Compound	Space group	Case	Theory	Remark	Result
ZrSnSe4 (zirconium tin selenide)	-	two-dimensional crystal	GGA-PBE	-	N(E) within ~0.2 eV of E_F 0.224 states/eV per atom
NbWSi4 (niobium tungsten silicide)	Amm2	(010) plane strained biaxially by +2.4%, remaining dimensions unchanged	GGA-PBEsol	-	N(E) within ~0.2 eV of E_F 0.604 states/eV per atom; average in-plane normal stress (+ tensile, − compressive) 9.146 GPa
CrSi2 (chromium silicide)	I4/mmm	-	GGA-PBEsol	doubtful	N(E) within ~0.2 eV of E_F 0.108 states/eV per atom
FePdNi6 intermetallic	P4/mmm	-	GGA-PBEsol	-	N(E) within ~0.2 eV of E_F 1.153 states/eV per atom; spin polarization near E_F -66.11 %; largest local magnetic moment (spin contribution) 2.776 μ_B
NbZn3 intermetallic	Pm-3m	using the MnZn3 cell parameters	LDA+SOC	-	N(E) within ~0.2 eV of E_F 0.297 states/eV per atom; mean magnitude of the group velocity on the Fermi surface 6.083 10⁵ m/s
Ni3AgBi intermetallic	P-6m2	-	AM05	-	N(E) within ~0.2 eV of E_F 0.770 states/eV per atom
BaPdZnAs2 (barium palladium zinc arsenide)	C2/m	under biaxial strain of +2.4% in the (001) plane	GGA-PBE	-	N(E) within ~0.2 eV of E_F 0.487 states/eV per atom; strain energy 7.961 meV/atom; average in-plane normal stress (+ tensile, − compressive) 2.401 GPa
NbWSSe3	P3m1	-	GGA-PBEsol	-	N(E) within ~0.2 eV of E_F 0.488 states/eV per atom
BaFe2P2	I4/mmm	-1% biaxial strain in the (100) plane	GGA-PBEsol	-	N(E) within ~0.2 eV of E_F 0.503 states/eV per atom; strain energy 2.087 meV/atom; average in-plane normal stress (+ tensile, − compressive) -1.874 GPa
Ga2BiCl	P-6m2	on the lattice of Ga2SbCl	GGA-PBE	-	N(E) within ~0.2 eV of E_F 0.298 states/eV per atom
Li2ZnTaO4 (lithium zinc tantalum oxide)	P-6m2	-	GGA-PBE	-	N(E) within ~0.2 eV of E_F 0.082 states/eV per atom
GaAlNSb	R3m	-	rev-vdW-DF2	-	N(E) within ~0.2 eV of E_F 0.245 states/eV per atom